[r²SCAN on r²SCAN+rVV10 geometries] unsupported (001) nanosheet comprising 6 cationic layers of orthorhombic Pca21-ZrO2, P ∥ c, 1×2 lateral cell, 2 OH⁻ on the positive end and 2 H⁺ on the negative end, 1 Zr replaced by La with 1 H_i per 53 Å² cell, dopants in cation layer 1 counted from the positive face (remark: not checked against measurements): solution energy (taking up hexagonal La2O3 and H2O and giving off monoclinic ZrO2) = -1.721 eV per La